First-principles data

[DD-PBE0] one N atom replacing one O atom in a-InGaZnO4 cooled at a rate of 3 K ps⁻¹, at an O site originally bonded to Ga at 1.85 Å, Zn at 2.03 Å, Zn at 2.07 Å, Zn at 2.09 Å (remark: a learned potential made the glass; not checked against measurements, and a related check on crystals missed; a single hole may be bound too weakly; one site in one model; includes a lasting rearrangement of the glass): transition level below conduction band (+1/0) = 1.07 eV, transition level below conduction band (0/-1) = 1.45 eV, transition level above valence band (+1/0) = 2.52 eV, transition level above valence band (0/-1) = 2.14 eV